compound, space group, system, functional, remark, result, lab value
GaBP2, "P3m1, trigonal", "biaxial ε_∥ = +2.4%, (10-10) plane", r2SCAN, -, mean atomic volume 16.4 Å³/atom, -
ordered In0.75Ga0.25As0.25P0.25Sb0.5, "Cm, monoclinic", -, HSE06, -, calculated E_g 0.18 eV, -
ScZrSi2Bi2, "P4mm, tetragonal", -, PET-MAD-S 1.6 (machine-learned potential), -, K_0 80 GPa, -
ZrSn2S3Se3, P3m1, -, GW (G0W0@r2SCAN), -, calculated E_g 1.00 eV, -
Mg2Pd3Sb, "P-3m1, trigonal", "biaxial ε_∥ = -1.2%, (0001) plane", HSE06, without LO-TO splitting, highest optical phonon frequency at Γ 266 1/cm, -
ordered SrSi0.5Ge0.5O3, "P21, monoclinic", -, MACE-MPA-0 (machine-learned potential), -, mean atomic volume 15.4 Å³/atom, -
RhPd2In3, "P4/mmm, tetragonal", -, PET-MAD-S 1.6 (machine-learned potential), -, formation energy -0.55 eV per atom, -
CsSnH, Ama2, -, r2SCAN, -, calculated lowest direct bandgap 0.927 eV, -
Rb2TeO2F4, "I4/m, tetragonal", -2.4% uniaxial strain parallel to [001], r2SCAN+D3(BJ), without LO-TO splitting, highest optical phonon frequency at Γ 841 1/cm, -
MgZrIrCo, "F-43m, cubic", -, MACE-MPA-0 (machine-learned potential), -, longitudinal wave speed c_L in a polycrystal 4.801 km/s; S-wave velocity of the polycrystalline material 2.482 km/s; Θ_D (elastic) 328.4 K, -
rock-salt AlN, -, -1.6% uniaxial strain parallel to [111], r2SCAN, -, unit-cell edge length a 4.016 Å; mass per unit volume 4.205 g cm⁻³; mean nearest-neighbor separation 2.008 Å; shortest Al–neighbor distance in the first coordination shell 2.008 Å; longest Al bond length in the first coordination shell 2.008 Å; avg. transverse strain ε_T 0.121 %, "unstrained AlN (rock-salt, Fm-3m): a = 4.05 Å; unstrained AlN (wurtzite, P63mc): density 3.26 g/cm³ (300 K)"
Ga2S2Te, "I41md, tetragonal", -, PBE0, -, calculated lowest direct bandgap 3.861 eV, -
Pb2MgSnTe4, "R3m, rhombohedral", "biaxial ε_∥ = +2%, (11-20) plane", PBEsol, -, lowest optical phonon frequency at Γ (imaginary shown as negative) 33.25 1/cm, -
Zn3TiRh4, "P4/mmm, tetragonal", same cell size and shape as Al3TiRh4, r2SCAN, -, density of states within about 0.2 eV of the Fermi energy 0.347 states/eV per atom, -
NiCuAl2, "P3m1, trigonal", -, HSE12+SOC, -, calculated E_g 0.00 eV, -
NiSnIn, "Imma, orthorhombic", -, r2SCAN, -, calculated E_g 0.00 eV, -
AgHg2GaSe4, "I-42m, tetragonal", -, r2SCAN, doubtful: the gap is so narrow that the bands may be crossed or inverted, calculated E_g 0.04 eV, -
hexagonal CrSi2, -, "biaxial ε_∥ = -2%, (0001) plane", BLYP, -, lowest optical phonon frequency at Γ (imaginary shown as negative) 205.3 1/cm, -
Mg2SbN, "R-3m, rhombohedral", same cell size and shape as Mg2BiN, PBEsol, without LO-TO splitting, highest optical phonon frequency at Γ 444 1/cm, -
YGeBi, "Cmcm, orthorhombic", -, HSE06, -, calculated E_g 0.00 eV, -
Zr6ScGa2N3, C2/m, -, MACE-MPA-0 (machine-learned potential), -, lowest optical phonon frequency at Γ (imaginary shown as negative) 63.50 1/cm, -
CaWO4, "P2/c, monoclinic", "+1.6% biaxial strain parallel to (100), zero out-of-plane strain", PBEsol, -, "strain energy per atom 4.442 meV per atom; average in-plane normal stress (+ tensile, − compressive) 3.391 GPa", -
ordered Ti0.5Zr0.5SnBi, "P4mm, tetragonal", -, PET-MAD-S 1.6 (machine-learned potential), -, lowest optical phonon frequency at Γ (imaginary shown as negative) 60.30 1/cm, -
SrSnF6, "P312, trigonal", -, r2SCAN, -, calculated lowest direct bandgap 6.609 eV, -
Ag3TeF, "R3, rhombohedral", -, PBEsol+D3, doubtful: it relaxed to a cell whose proportions differ from the given one's by over 8%, elastic stiffness c11 103.7 GPa; elastic stiffness c12 92.99 GPa; elastic stiffness c13 48.18 GPa; elastic stiffness c33 88.38 GPa; elastic stiffness c44 8.23 GPa, -
ScReNi4, "F-43m, cubic", -, MACE-MPA-0 (machine-learned potential), -, lowest optical phonon frequency at Γ (imaginary shown as negative) 33.32 1/cm, -
VTa3Nb2C3, "P3m1, trigonal", -, HSE06, doubtful, density of states within about 0.2 eV of the Fermi energy 0.230 states/eV per atom, -
IrIn2, "Fm-3m, cubic", -, N12-SX, -, mean atomic volume 21.4 Å³/atom, -
C15 NbCr2, Fd-3m, +1.5% biaxial strain in the (001) plane, HSE06, -, lowest optical phonon frequency at Γ (imaginary shown as negative) 194.8 1/cm, -
Sc2BiAs, "R-3m, rhombohedral", -, r2SCAN-L, -, density of states within about 0.2 eV of the Fermi energy 0.210 states/eV per atom; average v_F 5.617 10⁵ m/s, -
ordered InP0.25As0.5Sb0.25, "P-4m2, tetragonal", -, HISS, -, mean atomic volume 28.7 Å³/atom, -
CuPt-ordered InP0.5As0.5, "R3m, rhombohedral", -, PBEsol, without LO-TO splitting, highest optical phonon frequency at Γ 301 1/cm, -